Computed values

r²SCAN run on Cu2Zr2Si3 in P4/nmm, (111) surface finished: WF = 4.18 eV
r2SCAN+rVV10 run on tetragonal pentatungsten trisilicide, (101) surface finished: WF = 4.76 eV
r²SCAN run on Co3Fe in Pm-3m, (221) surface finished: WF = 4.67 eV
r²SCAN run on AgSc3N in C2/c, (10-1) surface finished: WF = 2.82 eV
r²SCAN run on Ga8RhSc2 in P4/mmm, (112) surface finished: WF = 4.24 eV
r²SCAN run on Pt4YCa3 in I4/mmm, (103) surface finished: WF = 2.91 eV
r²SCAN run on Zn3LaGe in Cmcm, (110) surface finished: WF = 3.75 eV
r²SCAN run on MgZrBi in P4/nmm, (001) surface finished: WF = 3.99 eV
r²SCAN run on PbBaP in P4/nmm, (110) surface finished: WF = 3.37 eV
r²SCAN run on SrPdTl2 in Cmcm, (010) surface finished: WF = 2.78 eV
r2SCAN+rVV10 run on BiAu2Ca2 in Cmmm, (131) surface finished: WF = 3.36 eV
r²SCAN run on Hf3N2 in Immm, (150) surface finished: WF = 2.96 eV
r²SCAN run on YPd2Si in Pnma, (101) surface finished: WF = 3.08 eV
r²SCAN run on VMo4Si3 in I4/mcm, (321) surface finished: WF = 4.39 eV
r²SCAN run on Al3Fe4Ge in P4/mmm, (110) surface finished: WF = 4.54 eV
r2SCAN+rVV10 run on monoclinic tantalum ditelluride in C2/m, (001) surface finished: WF = 4.93 eV
r²SCAN run on Cu4Ba3Sb4 in Immm, (121) surface finished: WF = 3.29 eV
r2SCAN+rVV10 run on Bi4Cd3Sb2 in P-1, (101) surface finished: WF = 4.07 eV
r²SCAN run on ZnIr2Ca2 in Immm, (001) surface finished: WF = 1.90 eV
r2SCAN+rVV10 run on Gd3TlO in Pm-3m, (110) surface finished: WF = 2.87 eV
r²SCAN run on Co6Al19 in C2/m, (20-1) surface, no spin finished: WF = 4.03 eV
r²SCAN run on Fe5Co4Ge in C2/m, (20-1) surface finished: WF = 4.35 eV
r²SCAN run on Ga5Rh in I4/mcm, (211) surface finished: WF = 4.35 eV
GGA-PBEsol run on IrHfGe in Pnma, (210) surface finished: WF = 4.45 eV